Simulation summary

## LiNiNpS3 (P21/m)
DFT (r2SCAN) results
mean energy of the filled sulfur 3p states measured from the Fermi level: -3.44 eV

## SrNi2F8 (C2)
r2SCAN+U results
calculated direct band gap: 1.27 eV

## Li2SrSiS4 (I-42m)
DFT (r2SCAN) results
mean Bader basin volume V_Bader of Li: 3.8 Å3
mean Bader basin volume V_Bader of Sr: 19.1 Å3
mean Bader basin volume V_Bader of Si: 5.5 Å3
mean Bader basin volume V_Bader of S: 32.9 Å3

## C10H14N2O8P2Zn2 (P2_1/c)
r2SCAN+rVV10 results
occupation n_2p per C atom: 2.8
barycentre of the filled part of the C 2p band referenced to the valence band edge Ev: -4.61 eV
occupation n_3p per P atom: 1.5
barycentre of the filled part of the P 3p band referenced to the valence band edge Ev: -5.11 eV
occupation n_2p per O atom: 5.1
barycentre of the filled part of the O 2p band referenced to the valence band edge Ev: -2.62 eV

## TiTa3Al2C2 (P3m1)
DFT (r2SCAN) results
DOS(EF) (with SOC): 0.32 per eV per atom
cohesive energy with SOC: 6.87 eV per atom

## HfZr2Ni4Sb4 (I-42m)
DFT (r2SCAN) results
C11: 223 GPa
C12: 68.6 GPa
C13: 67.7 GPa
C33: 215 GPa
C44: 63.4 GPa
C66: 69.9 GPa

## HfTiMoRh (P4mm)
DFT (r2SCAN) results
occupation n_4d per Rh atom: 8.3
mean energy of the filled rhodium 4d states measured from the Fermi level: -3.05 eV

## HgThCl6 (R-3)
r2SCAN+rVV10 results
heat of formation: -1.85 eV per atom

## Sc4CuAl (Cm)
DFT (r2SCAN) results
magnitude of e²qQ/h at the Al site: 9.50 MHz
highest NQR transition frequency for Al: 2.63 MHz

## SrCaIrAl (R3m)
r2SCAN+rVV10 results
magnitude of e²qQ/h at the Ca site: 0.227 MHz
highest NQR transition frequency for Ca: 0.049 MHz
Al-site Vzz: 3.97 ×10²¹ V/m²
(Vxx − Vyy)/Vzz at the Al site: 0.00
magnitude of e²qQ/h at the Al site: 14.1 MHz
highest NQR transition frequency for Al: 4.22 MHz

## Zr3TiSb4 (R3)
DFT (r2SCAN) results
R at λ = 450 nm: 44 %
R at λ = 550 nm: 47 %
R at λ = 633 nm: 48 %
R at λ = 650 nm: 49 %

## Sn3TeSe3 (P2_1/m)
r2SCAN+rVV10 results
calculated bandgap: 0.00 eV